r2SCAN meta-GGA run on hexagonal YRu3B2 in P6/mmm finished: K_0 = 236 GPa